Simulation summary

PuRh2Si2 in I4/mmm, +2% equibiaxial strain in (100) | DFT (PBEsol) (remark: not the ground state) | average DOS within approximately ±0.2 eV of the Fermi level: 1.616 states/eV per atom | degree of spin polarisation around EF: 73.39 % | largest on-site spin moment: 5.033 Bohr magnetons | strain energy per atom: 10.01 meV/atom | average of the two in-plane principal stresses (tension taken as positive): 4.866 GPa
MgScAl6 in P4/mmm, -0.5% biaxial strain in the (001) plane | DFT (r2SCAN) | average DOS within approximately ±0.2 eV of the Fermi level: 0.349 states/eV per atom | strain energy per atom: 0.492 meV/atom | average of the two in-plane principal stresses (tension taken as positive): -0.969 GPa
Ta5Rh in Cmmm, uniaxial strain ε = +2% along [100] | r2SCAN+D3(BJ)-ATM (remark: doubtful: the average over energy may be far from the value at the Fermi level itself, and can even change the other way) | average DOS within approximately ±0.2 eV of the Fermi level: 0.675 states/eV per atom
ordered Zn0.5Cd0.5S0.5Te0.25Se0.25 in P4/mmm | DFT (PBEsol) | average DOS within approximately ±0.2 eV of the Fermi level: 0.279 states/eV per atom
ScTaFeGe2 in C2/m, constrained to the ScZrFeGe2 lattice | DFT (PBEsol) | average DOS within approximately ±0.2 eV of the Fermi level: 0.560 states/eV per atom | G_VRH: 60.83 GPa | aggregate Young's modulus Y (VRH): 155.3 GPa | Poisson's ratio (Voigt–Reuss–Hill average): 0.277 | polycrystalline longitudinal elastic wave velocity vl: 4.780 km s⁻¹ | transverse acoustic velocity vT in polycrystalline form: 2.656 km s⁻¹
TiFe2Cd in P4/mmm | r2SCAN+rVV10 (remark: doubtful) | average DOS within approximately ±0.2 eV of the Fermi level: 0.891 states/eV per atom | Fermi velocity averaged over the Fermi surface: 2.835 10⁵ m/s | degree of spin polarisation around EF: -45.72 % | largest on-site spin moment: 2.706 Bohr magnetons
Nb3Au2 in I4/mmm | AM05 | average DOS within approximately ±0.2 eV of the Fermi level: 0.687 states/eV per atom
Hf4N3 in C2/m, -1% biaxial strain in the (001) plane | hybrid DFT (HSE06) | average DOS within approximately ±0.2 eV of the Fermi level: 0.292 states/eV per atom | strain energy per atom: 3.566 meV/atom | average of the two in-plane principal stresses (tension taken as positive): -4.448 GPa
YSc2Pd3 in P4/mmm, 5 GPa | rev-vdW-DF2 | average DOS within approximately ±0.2 eV of the Fermi level: 0.678 states/eV per atom
VPtPdCu in F-43m | hybrid DFT (HSE06) | average DOS within approximately ±0.2 eV of the Fermi level: 0.607 states/eV per atom | Fermi velocity averaged over the Fermi surface: 2.971 10⁵ m/s
WMo6 in I4/mmm | r2SCAN+rVV10 (remark: doubtful) | average DOS within approximately ±0.2 eV of the Fermi level: 0.505 states/eV per atom
AlMo3 in Fm-3m | DFT (LDA) | average DOS within approximately ±0.2 eV of the Fermi level: 0.788 states/eV per atom | Fermi velocity averaged over the Fermi surface: 4.585 10⁵ m/s
BaMg2Ag3 in P4/mmm | hybrid DFT (HSE06) (remark: doubtful) | average DOS within approximately ±0.2 eV of the Fermi level: 0.418 states/eV per atom
ordered Ge1.5Si1.5C2 in R3m, 4 GPa | DFT (LDA) | average DOS within approximately ±0.2 eV of the Fermi level: 0.212 states/eV per atom
Hf4SiC5 in R3m | LAK | average DOS within approximately ±0.2 eV of the Fermi level: 0.493 states/eV per atom
La3Sb2Te in P-3m1 | hybrid DFT (HSE06) | average DOS within approximately ±0.2 eV of the Fermi level: 0.304 states/eV per atom | G_VRH: 32.54 GPa | aggregate Young's modulus Y (VRH): 81.90 GPa | single-crystal elastic constant C11: 98.77 GPa | single-crystal elastic constant C12: 29.34 GPa | single-crystal elastic constant C13: 42.64 GPa